According to rev-vdW-DF2, CH<sub>3</sub>C adsorbed on the Al-terminated NiAl(100) surface (remark: some starts fell apart, so it may be short-lived) has a smallest bond length between C of the adsorbate and Al of the surface of 2.16 Å, a C–C bond distance in the adsorbate of 1.54 Å and a d(C–H) in the adsorbate of 1.10 Å.
According to rev-vdW-DF2, the cyclic fragment cyclo[CCHCHCHCH] adsorbed at the Al/Cu-terminated (101) facet of θ-CuAl<sub>2</sub> has a smallest bond length between C of the adsorbate and Al of the surface of 1.97 Å, a smallest bond length between C of the adsorbate and Cu of the surface of 2.19 Å, a longest C-C bond length in the adsorbate of 1.49 Å and a longest intra-adsorbate C-H bond length of 1.10 Å.